r2SCAN+U predicts that NaCoF₆ in R3̄m, #166 has a net magnetic moment of 0.00 μB/atom.
r2SCAN gives SmRuGe in Pnma, #62 a bulk modulus of 124 GPa.
r2SCAN predicts that Sc₃Co₄P₄ in Immm, #71 has a states at the Fermi level per eV per atom of its element (Sc 3d) of 0.27, a states at the Fermi level per eV per atom of its element (Co 3d) of 0.63 and a states at the Fermi level per eV per atom of its element (P 3p) of 0.13.
r2SCAN gives Ba₂Pd₃Ga₅ in Ibam, #72 an electrons per atom (filled shells, Ba 5p) of 5.9, a band centre from the Fermi level (filled shells, Ba 5p) of -13.30 eV, an electrons per atom (filled shells, Pd 4d) of 9.3, a band centre from the Fermi level (filled shells, Pd 4d) of -3.14 eV, an electrons per atom (filled shells, Ga 4s) of 1.3 and a band centre from the Fermi level (filled shells, Ga 4s) of -6.05 eV.
r2SCAN predicts that Ba₂Ag₃ZnSn₄ in P4̄m2, #115 has a mean Bader charge (Ba) of 1.28 e, a mean Bader charge (Ag) of -0.52 e, a mean Bader charge (Zn) of -0.04 e and a mean Bader charge (Sn) of -0.24 e.
r2SCAN+rVV10 shifted to the HSE06 gap predicts that Ti₄OTe₉I₄ in C2/c, #15 has a refractive index at 589 nm (nearly perpendicular to the ab plane) of 3.25, a refractive index at 589 nm (along b) of 3.46 and a refractive index at 589 nm (at 6° from a) of 3.66.
r2SCAN predicts that Ba₂Zn₃AlSn₄ in P4̄m2, #115 has an electrons per atom (filled shells, Ba 5p) of 6.0, a band centre from the Fermi level (filled shells, Ba 5p) of -14.16 eV, an electrons per atom (filled shells, Zn 3d) of 10, a band centre from the Fermi level (filled shells, Zn 3d) of -7.75 eV, an electrons per atom (filled shells, Al 3p) of 2.2 and a band centre from the Fermi level (filled shells, Al 3p) of -4.10 eV.
r2SCAN+rVV10 gives NaGaCl₃ in P2₁/m, #11 an energy above hull of 0.0 meV/atom, a cohesive energy of 3.27 eV/atom and a density of 2.57 g/cm³.
r2SCAN predicts that Ag8Zn4Bi in I4/mmm has a colour CIELAB (L*) of 85, a colour CIELAB (a*) of 1, a colour CIELAB (b*) of -2 and a colour CIELAB (C*) of 2.
r2SCAN gives C7H8Br2Pd in Pnma a r2SCAN gap without the coupling of 2.15 eV.
r2SCAN + SOC gives C₁₆H₁₄K₂N₆O₅ in C2, #5 a valence spin splitting of 0.00 meV and a conduction spin splitting of 0.00 meV.
r2SCAN+rVV10 predicts that Zn₃InSb₃ in R3̄, #148 has a mean Bader charge (Zn) of 0.28 e, a mean Bader charge (In) of 0.58 e and a mean Bader charge (Sb) of -0.48 e.
r2SCAN+rVV10 gives C10H10CoI in Cmcm a nearest neighbours (C–H) of 1.08 Å, a nearest neighbours (Co–C) of 2.01 Å and a nearest neighbours (H–I) of 3.00 Å.
r2SCAN + SOC predicts that Na₂TlCl₃ in Pmc2₁, #26 has a valence spin splitting of 0.00 meV, a conduction spin splitting of 15 meV and a conduction spin splitting coefficient α of 0.38 eV Å.
r2SCAN gives Pb₃O₄ in Pbam, #55 a bulk modulus of 44 GPa.
r2SCAN gives Cs₂ThW₃O₁₂ in R3̄m, #166 a volume of 16.9 Å³/atom.